R3̄m CdCl₂ (0001)/R3̄m Bi₂GeTe₄ (0001) by r2SCAN+rVV10 with HSE06 band edges -> valence band discontinuity ΔEv (positive if higher in CdCl₂) -3.65 eV, conduction band discontinuity ΔEc (positive if higher in CdCl₂) 0.866 eV
P3̄m1 MgBr₂ (0001)/P3̄m1 ZrSe₂ (0001) by r2SCAN+rVV10 with HSE06 band edges -> valence band discontinuity ΔEv (positive if higher in MgBr₂) -1.99 eV, conduction band discontinuity ΔEc (positive if higher in MgBr₂) 2.62 eV
Fm3̄m CaTe (100)/Fm3̄m SrSe (100) by r2SCAN+rVV10 with HSE06 band edges -> valence band discontinuity ΔEv (positive if higher in CaTe) 1.24 eV, conduction band discontinuity ΔEc (positive if higher in CaTe) 0.325 eV
P3̄c1 Mg₄Nb₂O₉ (0001)/P6₃/mmc BN (0001) by r2SCAN+rVV10 with HSE06 band edges -> valence band discontinuity ΔEv (positive if higher in Mg₄Nb₂O₉) 1.30 eV, conduction band discontinuity ΔEc (positive if higher in Mg₄Nb₂O₉) 1.03 eV
Pm3̄m BaZrO₃ (100)/P4/nmm LaSF (001) by r2SCAN+rVV10 with HSE06 band edges -> valence band discontinuity ΔEv (positive if higher in BaZrO₃) -0.808 eV, conduction band discontinuity ΔEc (positive if higher in BaZrO₃) 1.52 eV
R3̄m CaCN₂ (011̄2)/F4̄3m ZnSe (100) by r2SCAN+rVV10 with HSE06 band edges -> valence band discontinuity ΔEv (positive if higher in CaCN₂) -1.09 eV, conduction band discontinuity ΔEc (positive if higher in CaCN₂) 1.42 eV
P6₃/mmc MoS₂ (0001)/P4̄m2 Ga₂AsP (112) [zincblende (110)] by r2SCAN+rVV10 with HSE06 band edges -> valence band discontinuity ΔEv (positive if higher in MoS₂) -0.222 eV, conduction band discontinuity ΔEc (positive if higher in MoS₂) -0.536 eV
C2/c Ta₂O₅ (100)/Pnma LaFeO₃ (110) by r2SCAN+rVV10 with HSE06 band edges -> valence band discontinuity ΔEv (positive if higher in Ta₂O₅) -0.677 eV, conduction band discontinuity ΔEc (positive if higher in Ta₂O₅) 0.352 eV
P4/nmm BiOI (001)/Fd3̄m ZnAl₂O₄ (100) by r2SCAN+rVV10 with HSE06 band edges -> valence band discontinuity ΔEv (positive if higher in BiOI) 1.37 eV, conduction band discontinuity ΔEc (positive if higher in BiOI) -2.65 eV
F4̄3m CdSe (110)/F4̄3m GaSb (110) by r2SCAN+rVV10 with HSE06 band edges -> valence band discontinuity ΔEv (positive if higher in CdSe) -1.42 eV, conduction band discontinuity ΔEc (positive if higher in CdSe) -0.640 eV
P3̄m1 La₂O₃ (0001)/Fdd2 Au₂O₃ (010) by r2SCAN+rVV10 with HSE06 band edges -> valence band discontinuity ΔEv (positive if higher in La₂O₃) -0.329 eV, conduction band discontinuity ΔEc (positive if higher in La₂O₃) 2.44 eV
F-43m GaAs(110) on P-4m2 Si3Ge(112) [diamond structure (110)] by r2SCAN+rVV10 with HSE06 band edges -> valence band discontinuity ΔEv (positive if higher in GaAs) -0.0966 eV, conduction band discontinuity ΔEc (positive if higher in GaAs) 0.384 eV
R-3 CaPdF6(11-20) on I4/mmm SnF4(001) by r2SCAN+rVV10 with HSE06 band edges -> valence band discontinuity ΔEv (positive if higher in CaPdF₆) 0.805 eV, conduction band discontinuity ΔEc (positive if higher in CaPdF₆) -0.303 eV
Fm3̄m NaCl (100)/F4̄3m CdTe (110) by r2SCAN+rVV10 with HSE06 band edges -> valence band discontinuity ΔEv (positive if higher in NaCl) -2.16 eV, conduction band discontinuity ΔEc (positive if higher in NaCl) 3.23 eV
P3̄m1 SnS₂ (0001)/R3̄ SbI₃ (0001) by r2SCAN+rVV10 with HSE06 band edges -> valence band discontinuity ΔEv (positive if higher in SnS₂) -1.08 eV, conduction band discontinuity ΔEc (positive if higher in SnS₂) -0.983 eV
Fd-3m Si(110) on P-4m2 Si3Ge(112) [diamond structure (110)] by r2SCAN+rVV10 with HSE06 band edges -> valence band discontinuity ΔEv (positive if higher in Si) -0.281 eV, conduction band discontinuity ΔEc (positive if higher in Si) 0.00989 eV [observed: the interface of Si with Si0.75Ge0.25: valence band offset 180 meV (Si0.75Ge0.25's edge is the higher, film, strained, on unstrained Si (y = 0), error 60 meV, in situ x-ray photoemission), conduction band offset 0 eV (in size, film, strained, on unstrained Si (y = 0), error 60 meV, in situ x-ray photoemission)]
Fm3̄m KF (100)/P4₃2₁2 SiO₂ (101), fit 2 by r2SCAN+rVV10 with HSE06 band edges -> valence band discontinuity ΔEv (positive if higher in KF) 1.33 eV, conduction band discontinuity ΔEc (positive if higher in KF) 2.14 eV
Pnma LaYO₃ (110)/4H SiC (101̄0) by r2SCAN+rVV10 with HSE06 band edges -> valence band discontinuity ΔEv (positive if higher in LaYO₃) -1.18 eV, conduction band discontinuity ΔEc (positive if higher in LaYO₃) 2.03 eV
P63/mmc WSe2(0001) on P-4m2 AlInP2(112) [zincblende (110)] by r2SCAN+rVV10 with HSE06 band edges -> valence band discontinuity ΔEv (positive if higher in WSe₂) 0.701 eV, conduction band discontinuity ΔEc (positive if higher in WSe₂) -0.0699 eV
Fm3̄m RbBr (100)/Fm3̄m BaTe (100) by r2SCAN+rVV10 with HSE06 band edges -> valence band discontinuity ΔEv (positive if higher in RbBr) -2.66 eV, conduction band discontinuity ΔEc (positive if higher in RbBr) 0.658 eV
R-3m NaYS2(0001) on C2/c Ta2O5(110) by r2SCAN+rVV10 with HSE06 band edges -> valence band discontinuity ΔEv (positive if higher in NaYS₂) 1.61 eV, conduction band discontinuity ΔEc (positive if higher in NaYS₂) 0.103 eV
P63mc ZnO(10-10) on Pmn21 Cu2CdGeS4(110) by r2SCAN+rVV10 with HSE06 band edges -> valence band discontinuity ΔEv (positive if higher in ZnO) -1.27 eV, conduction band discontinuity ΔEc (positive if higher in ZnO) -0.448 eV
Fm-3m LiCl(100) on I-42d CuBSe2(110) by r2SCAN+rVV10 with HSE06 band edges -> valence band discontinuity ΔEv (positive if higher in LiCl) -2.29 eV, conduction band discontinuity ΔEc (positive if higher in LiCl) 3.25 eV
Pnma SnSe (100)/Pnma SnS (100) by r2SCAN+rVV10 with HSE06 band edges -> valence band discontinuity ΔEv (positive if higher in SnSe) 0.0727 eV, conduction band discontinuity ΔEc (positive if higher in SnSe) -0.173 eV